Compound	Space group	System	Functional	Remark	Result
Ge5Si3C2	Imm2	(010) surface, 3.6 Å film	HSE06	doubtful: it includes the strain energy of another functional's geometry	surface energy 0.84 J/m²
Ta2Mo	C2/m, #12	-	HSE06	doubtful: it includes the strain energy of another functional's geometry	formation energy -0.16 eV per atom